r2SCAN+rVV10 gives KLa2GeCl2 (P-3m1) a heat of formation of -1.81 eV/atom.

r2SCAN gives Pb2DyTaO6 (Imm2) a heat of formation of -2.45 eV/atom.

r2SCAN gives Sr4Zr3(CN2)10 (P21212) a heat of formation of -0.77 eV/atom.

PBEsol gives LiPt3Cd2 (P4/mmm) a heat of formation of -0.35 eV/atom.

r2SCAN gives Cu2ZnGa (P-3m1) a heat of formation of -0.10 eV/atom.

PBEsol gives CaLa3Sb2 (I4mm) a heat of formation of -0.90 eV/atom.

r2SCAN predicts that RuOsB2 (Imm2) has a heat of formation of -0.23 eV/atom.

PBE predicts that NaCuAs (P4/nmm) has a heat of formation of -0.27 eV/atom.